Relaxed structures from a DFT study of the gas-phase protolysis NbF3I2 + HI → NbF2I3 + HF

They can include metastable forms and fragments. Learned potentials proposed many of the starting structures.

A free molecule (3 F, 2 I and 1 Nb atoms, singlet), relaxed in ωB97X-D3(BJ):
6
pbc="F F F"
Nb -0.021 -0.095 0.098
F -0.413 1.201 1.381
F -0.301 -1.359 1.403
F 0.354 -1.5 -1.07
I 2.299 0.98 -0.362
I -1.918 0.774 -1.449
